Crystal	Symmetry	System	Method	Remark	Result
pristine (100) surface of TiN	-	butylamine adsorbed, 10 Pa gas pressure, 1.16 nm² cell	transition-state theory on optB88-vdW//r2SCAN+rVV10	not checked against measurements	log₁₀ of the equilibrium fractional surface coverage of the undissociated molecule at 250 °C, reactions excluded -1.7
elementary step N2* → 2N* on the Ru(0001) surface	-	-	harmonic transition-state theory on RPBE//rev-vdW-DF2	-	log10 of the forward rate coefficient in s⁻¹ at 200 °C -6.5; log10 of the forward rate coefficient in s⁻¹ at 300 °C -3.2; log10 of the forward rate coefficient in s⁻¹ at 400 °C -0.9; base-10 logarithm of the per-site reverse rate constant in s⁻¹ at 300 °C and unit coverages -12.4; log10 of the reaction probability per gas-surface collision at 300 °C -16.3
amorphous InGaZnO4 of low density (4.75 g/cm³)	-	O atom (bonded to 2 Ga and 1 Zn; 3.92 Å from the defect) at interstitial H (charge +1; as a hydroxyl; nearest metals Zn at 2.4 Å, Zn at 2.4 Å, Ga at 2.7 Å, In at 2.9 Å and Zn at 3.4 Å)	LAK on r2SCAN geometries	such values missed their lab check; a learned potential made the glass	C_Q(¹⁷O) 5.20 MHz
gas-phase dissociation SiH2(NCMe)⁺ → SiH2 + MeCN⁺	-	NCMe: acetonitrile	ωB97M-V//ωB97X-D3(BJ)	not checked against measurements	dissociation energy D_0 5.94 eV
IrSi	Pnma	N trapped at a vacancy of Si, N next to 4 Ir, host Ir displaced off the lattice sites, including the vacancy's formation, N taken from N2 gas, removed Si referred to the pure element	r2SCAN+rVV10 on rescaled r2SCAN geometries	not checked against measurements	solution energy without ZPE correction 4.20 eV; ZPE-corrected solution energy (ZPE from r2SCAN) 4.23 eV
fragmentation of an isolated Ge(OH)4 molecule into Ge(OH)3⁻ and OH upon electron attachment	-	-	ωB97M-V//ωB97X-D3(BJ)	not checked against measurements	0 K thermochemical threshold energy 1.87 eV
SiCl2N(CH3)2(a) → N(CH3)2(a) + SiCl2(a) on the (110) face of CsCl-prototype RuSi terminated by both Ru and Si	-	-	harmonic transition-state theory on RPBE//rev-vdW-DF2	-	log10 of the forward rate coefficient in s⁻¹ at 200 °C 5.2; log10 of the forward rate coefficient in s⁻¹ at 300 °C 6.7; log10 of the forward rate coefficient in s⁻¹ at 400 °C 7.8; base-10 logarithm of the per-site reverse rate constant in s⁻¹ at 300 °C and unit coverages 10.6
interstitial O2 molecule in a-InZnO with In:Zn = 2:1	-	at a void-edge site hosting molecular O2 (S = 1) at q = 0, one O coordinated to In at 2.56 Å and the other to no metal	r2SCAN	a learned potential made the glass; not checked against measurements, and a related check on crystals missed; one site in one model; in a larger cell the conduction band may take its electrons	(0/−) charge transition level below the CBM -0.09 eV; (−/2−) charge transition level below the CBM 0.31 eV
CH3I adsorbate on (021)-oriented C49 TiSi2 terminated by its Si plane (lattice constants a < c < b)	-	-	rev-vdW-DF2	this method missed its lab check	chemisorption or physisorption energy (negative if bound) -0.55 eV; formation energy E_f with respect to gaseous CH4, HI and H2 0.11 eV
gaseous SiH(OMe2)	-	name: (dimethyl ether)hydridosilicon	ωB97M-V//ωB97X-D3(BJ)	not checked against measurements	AEA (anion consists of loosely bound fragments) 0.58 eV
fragmentation of gaseous MoF3Cl3⁺ to MoF3Cl2⁺ and a neutral Cl atom	-	-	ωB97M-V//ωB97X-D3(BJ)	not checked against measurements	dissociation energy D_0 0.44 eV
In-Ga-O in the amorphous phase (In:Ga at. ratio 1:5)	-	Ga atom (bonded to 4 O; to 6 O without the defect; 2.00 Å from the defect) at an O vacancy (charge +2; the missing O was bonded to 2 In and 2 Ga; nearest metals Ga at 2.0 Å, In at 2.4 Å, In at 3.0 Å, Ga at 3.1 Å and In at 3.3 Å)	HSE06 on r2SCAN geometries	such values missed their lab check; a learned potential made the glass; includes a lasting rearrangement of the glass	⁷¹Ga quadrupole coupling C_Q (eQV_zz/h) -40.4 MHz
disordered RuO2 layer on Ru(0001), with 3.8 OH per nm² (a model of ruthenium's native oxide) versus amorphous SiO2 with 4.1 OH per nm²	-	initial uptake of HfCl4 after the inhibitor acetylacetone (enol) (100 Pa; a layer with a one-molecule gap in each cell wherever it stays), precursor pressure at the surface 10 Pa	transition-state theory on r2SCAN+rVV10 (no better than guessing on published processes)	this method missed its lab check on sticking probabilities; first steps on ideal surfaces, not a film's selectivity; one patch of a glass that a learned potential made; the slab has a lower form; this approach missed its lab check on selectivity; uptake on oxidised Ru is rough	log10 of the uptake rate on oxidised Ru over that on SiO2 at 150 °C 0.0; log10 of the uptake rate on oxidised Ru over that on SiO2 at 250 °C 0.0; log10 of the uptake rate on oxidised Ru over that on SiO2 at 350 °C 0.0
t-Hf0.5Zr0.5O2:Ba (P42/nmc) with 3.12% Ba on the cation sublattice and 1.56% charge-compensating V_O on the O sublattice	-	relaxed lattice parameters and positions (zero stress), one Zr16Hf15BaO63 SQS, no configurational averaging	r2SCAN+rVV10	the tetragonal cell is distorted, and is tetragonal only on average	effective coordination number of Ba 8.3; average bond distance of Ba to its bonded neighbors 2.622 angstrom; effective coordination number of Hf 6.7; average bond distance of Hf to its bonded neighbors 2.134 angstrom; effective coordination number of Zr 6.8; average bond distance of Zr to its bonded neighbors 2.158 angstrom
SiF2N(CH3)2(ads) → SiFN(CH3)2(ads) + F(ads) on hexagonal MoSi2(10-11) (Si termination)	-	-	harmonic transition-state theory on RPBE//rev-vdW-DF2	the surface itself rearranges; the barrier may be too low, as DFT didn't follow the whole path	log10 of the forward rate coefficient in s⁻¹ at 200 °C 3.8; log10 of the forward rate coefficient in s⁻¹ at 300 °C 5.4; log10 of the forward rate coefficient in s⁻¹ at 400 °C 6.5; base-10 logarithm of the per-site reverse rate constant in s⁻¹ at 300 °C and unit coverages 6.0
the gas-phase dissociation HfF2(OH)2 → HfF(OH)2 + F	-	-	CCSD(T)//ωB97X-D3(BJ)	not checked against measurements	BDE at 0 K 6.95 eV
Ag at the Σ13 (510)[001] symmetric tilt grain boundary in bcc Mo	-	substituting for Mo 1.6 Å from the boundary plane, one solute atom per 0.76 nm²	r2SCAN	this method missed its lab check	segregation energy relative to a substitutional site in bulk Mo (negative = favorable segregation) -0.37 eV
*SiHCl3 → *SiCl3 + *H on the Co/Si-terminated CoSi(100) facet	-	-	optB88-vdW//rev-vdW-DF2	not checked against measurements; a pose with a barely broken bond is lower	surface reaction energy ΔE, each adsorbate in its own cell -0.45 eV
β-Si3N4	-	Au_{i}, charge 0, spin 1/2, about C3h symmetry, nucleus: Si with 4 N at 1.73 to 1.74 Å, 3.96 Å from the atom with the most spin, mean of 6 alike	HSE06	-	local spin population from Voronoi analysis 0.002 electrons; d-projected spin magnetization within the atom's PAW sphere 0.001 electrons
perovskite LaAlO3	-	(110) film at -2% biaxial strain, space group Imma	r2SCAN+rVV10	not checked against measurements	strain energy relative to the unstrained cell 60.0 meV per formula unit; in-plane stress (σ_xx + σ_yy)/2 (tensile positive) -9.6 GPa
amorphous In-Ga-Zn oxide (In:Ga:Zn = 2:1:1)	-	O atom (bonded to 1 In and 2 Zn; to 2 In and 2 Zn without the defect; 3.31 Å from the defect) at an O vacancy (charge +2; the missing O was bonded to 3 In; nearest metals In at 2.2 Å, In at 2.5 Å, Ga at 2.7 Å, Zn at 2.7 Å and Zn at 2.8 Å)	LAK on r2SCAN geometries	such values missed their lab check; a learned potential made the glass; includes a lasting rearrangement of the glass	C_Q(¹⁷O) 5.16 MHz
reaction Ru(C6H6)(chd)(g) + 3 [AlH(CH3)2]2(g) → RuAl6(s) + 2 C6H6(g) + 1/2 H2(g) + 5 CH3(g) + 7 CH4(g)	-	chd: 1,3-cyclohexadiene	optB88-vdW//rev-vdW-DF2	this method missed its lab check, putting depositions too far uphill	reaction energy from total electronic energies 3.59 eV; thermodynamic driving force as ΔG of reaction at 200 °C, each gas at 1 bar -2.73 eV; thermodynamic driving force as ΔG of reaction at 300 °C, each gas at 1 bar -3.98 eV; thermodynamic driving force as ΔG of reaction at 400 °C, each gas at 1 bar -5.21 eV
monoclinic Pb2P3O10	No. 8	r2SCAN-optimized geometry with lattice parameters c < a < b	r2SCAN + Boltzmann transport with a constant mean free path	not checked against measurements	transverse orbital magnetoresistance ratio averaged over three axes for field times mean free path of 100 T nm 1.3 %; transverse orbital magnetoresistance ratio averaged over three axes for field times mean free path of 1000 T nm 34 %; longitudinal Lorentz-force magnetoresistance Δρ/ρ_0 (three-axis mean, B × mean free path = 100 T nm) 0.45 %; longitudinal Lorentz-force magnetoresistance Δρ/ρ_0 (three-axis mean, B × mean free path = 1000 T nm) 14 %
cubic LaAl2	No. 227	stoichiometric composition	r2SCAN + transition-state theory with r2SCAN vibrations	this method missed its lab check on diffusion in compounds; a lower path may exist	local Arrhenius slope at 300 °C, as an activation energy, of the net-transport (not tracer) diffusivity of Al 2.31 eV; lg D of Al at 100 °C, mass-transport diffusivity rather than tracer diffusivity, D in cm² s⁻¹ -32.9; lg D of Al at 300 °C, mass-transport diffusivity rather than tracer diffusivity, D in cm² s⁻¹ -22.1; lg D of Al at 400 °C, mass-transport diffusivity rather than tracer diffusivity, D in cm² s⁻¹ -19.1; pre-exponential factor of the net-transport (not tracer) diffusion coefficient of Al 0.02 cm²/s; ΔV* for Al diffusion (net transport, not tracer) 0.96 atomic volumes
2-atom Cu cluster on a θ-TaN(0001) slab whose next N plane is replaced entirely by NH	-	lowest-energy isomer identified, without surface reaction	PBEsol	the same calculation in r2SCAN+rVV10 missed its lab check; an idealized termination	energy gain per atom on clustering of isolated adatoms (positive if clustering is favorable) -0.04 eV; adatom detachment energy (one atom, final state an isolated adatom) -0.09 eV; energy per metal atom referenced to the bulk phase of the metal 2.10 eV; binding energy per atom relative to free atoms (positive = bound) 1.98 eV
vacuum-separated ZrO2 (-111) slab containing 5 cation layers and constructed from the monoclinic structure (space group P21/c)	-	NH3 uptake: 1 per 44 Å² per face	r2SCAN+rVV10	not checked against measurements	mean effective coordination number CN_eff for cation plane 1 from the top surface and its counterpart from the bottom surface 6.1; mean effective coordination number CN_eff for cation plane 2 from the top surface and its counterpart from the bottom surface 6.8; mean effective coordination number CN_eff for cation plane 3 from the top surface and its counterpart from the bottom surface 6.7
wurtzite AlN co-doped with Mg (8.33% of cation sites) and Ti (8.33% of cation sites)	-	(0001) film, in-plane biaxial strain +1%, a single quasi-random Al40Mg4Ti4N48 configuration	PBEsol	not checked against measurements	cell length a 3.187 angstrom; cell length c 4.942 angstrom
silicon (100) surface, 2×1 dimer reconstruction, with one hydrogen atom on each dimer atom	-	reaction Si-H* + HfCl4 → Si-Cl* + HfHCl3, 10 Pa gas pressure, 1.18 nm² cell	transition-state theory on r2SCAN+rVV10	this method missed its lab check on sticking probabilities	Arrhenius activation energy E_a with the adsorbed state as initial state, T = 250 °C 1.15 eV; log10 of the first-order pre-exponential factor for reaction of the adsorbed species in s⁻¹ at 250 °C 12.0; base-10 logarithm of the unimolecular rate constant from the adsorbed state in s⁻¹ at 250 °C 0.9; log10 k_r (reverse reaction, k_r in s⁻¹) at 250 °C 10.4; base-10 logarithm of the reactive sticking coefficient, 250 °C -12.0
single Ir adatom on a bilayer of Ru adopting the in-plane lattice of Ir(111)	-	-	transition-state theory on r2SCAN+rVV10	not checked against measurements; the added element's arrangement is assumed	surface-diffusion hop rate per path, lowest-barrier direction, 25 °C 23 s⁻¹; surface-diffusion hop rate per path, lowest-barrier direction, 100 °C 3900 s⁻¹; surface-diffusion hop rate per path, lowest-barrier direction, 250 °C 1.3e+06 s⁻¹; surface-diffusion hop rate per path, lowest-barrier direction, 400 °C 3.4e+07 s⁻¹
bixbyite In2O3	Ia-3	H on O's site, charge +1, no free-carrier scattering	r2SCAN + T-matrix and Boltzmann transport	this method missed its lab check on dopants that give free carriers; the defect's scattering is probably a little low; rough, as an atom is too loosely held to be harmonic	concentration of defects at which the phonon thermal conductivity at 300 K falls by 10% 2.7e+19 per cm³; concentration of defects at which the phonon thermal conductivity at 300 K falls by 50% 5.1e+20 per cm³
atomic O adsorbed on dried amorphous SiO2, with strained, exposed Si and 1.4 free OH per nm²	-	adsorbate loading of 0.69 per nm²	RPBE-D3//r2SCAN+rVV10	the same calculation in r2SCAN+rVV10 missed its lab check; one small patch, and a learned potential made the glass; the surface is metastable, as it has a lower form; a bond of the surface opens	E_slab+ads − E_slab − E_ads,free -2.43 eV; adsorption energy per half O2 molecule consumed, free O2 as reference 0.47 eV
gas-phase reaction Sr(NEtMe)2 → Sr(NEtMe) + NEtMe	-	-	r2SCAN-D4//PBE0-D3(BJ)	not checked against measurements	reaction enthalpy for bond cleavage at 298 K 238.3 kJ/mol